Simulation summary

Crystal; Symmetry; System; Method; Result
SrCaZnP₂; Cmc2₁; conduction electrons; HSE06 + spin-orbit coupling; "Seebeck coefficient at 600 K (doping 1e+18 per cm³) -568 μV/K; Seebeck coefficient at 600 K (doping 1e+19 per cm³) -369 μV/K; Seebeck coefficient at 600 K (doping 1e+20 per cm³) -173 μV/K; Seebeck coefficient at 600 K (doping 1e+21 per cm³) -31 μV/K"
Zr₂RuPtSb₂; I4̄2d; -; r2SCAN; "largest shear thickness coupling k2 1.0 %; largest clamped film e31f 0.49 C/m²; largest harvesting figure 1.2 GPa"
CsCl-type USb; -; -; r2SCAN+rVV10; "rms displacement along one axis at 298 K (U) 0.086 Å; rms displacement along one axis at 298 K (Sb) 0.083 Å"
Ba₂BiO₄; P1; -; HSE06 + spin-orbit coupling; "undoped Seebeck coefficient (300 K) -298 μV/K; undoped Seebeck coefficient (600 K) -174 μV/K; undoped Seebeck coefficient (900 K) -137 μV/K"
YScN₂; R3̄m; -; r2SCAN; "rms displacement along one axis at 0 K (Y) 0.033 Å; rms displacement along one axis at 0 K (Sc) 0.041 Å; rms displacement along one axis at 0 K (N) 0.055 Å"
La₇GdO₁₂; I2₁2₁2₁; evaluated at temperature T = 300 K; r2SCAN; "frequency below which heat is carried (50%) 43 cm-1; frequency below which heat is carried (90%) 98 cm-1"
AgCd₂GaS₄; Pmn2₁; -; r2SCAN; static dielectric constant 9.0
BeGeAsP; Cc; -; HSE06 + spin-orbit coupling; undoped Seebeck coefficient with scattering by density of states (900 K) 71 μV/K